Computed values

GGA-PBEsol gives a (001) slab of Nb₈Pd (~14 Å thick ({110} of the parent cubic lattice), outermost Nb replaced by Ta) a calculated Eg of 0.00 eV.
HSE predicts that the (110) surface plane of VPtGa in I4mm, No. 107 (3.9 Å thick film) has a mean density of states in a window of roughly ±0.2 eV centred on EF of 0.647 states/eV per atom.
HSE predicts that a neutral Pd vacancy (6-fold site) in MgZrPd in P31m (27-atom cell, from the pure elements) (remark: doubtful: it includes the strain energy of another functional's geometry) has a formation energy of 1.52 eV.
r2SCAN+D3(BJ)-ATM predicts that copper on the cadmium site in MgCd₂ZnO₄ in C2/m, No. 12 (1 in every 8 substituted) has a calculated largest spacing between adjacent energy levels near the Fermi level of 0.758 eV and a calculated gap between the highest occupied and lowest unoccupied levels of 0.758 eV.